{"compound": "ThCr2Si2-type YIr2Si2", "system": "Si_Ir[0], 25-atom cell, μi = μi(pure element)", "method": "DFT (r2SCAN)", "formation enthalpy [eV]": 2.82}
{"compound": "Pb2ZrTiO6", "space_group": "Amm2", "method": "SevenNet-l3i5 (machine-learned potential)", "V/N [Å3/atom]": 14.5}
{"compound": "InSbTe3", "space_group": "R3m", "system": "two-dimensional crystal, layer count 2", "method": "PBE+D3(BJ)", "remark": "doubtful", "average DOS within approximately ±0.2 eV of the Fermi level [states/eV per atom]": 0.119}
{"compound": "HfTiNbN3", "space_group": "Imm2", "method": "PET-OMat-S (machine-learned potential)", "E_f [eV atom⁻¹]": -1.52}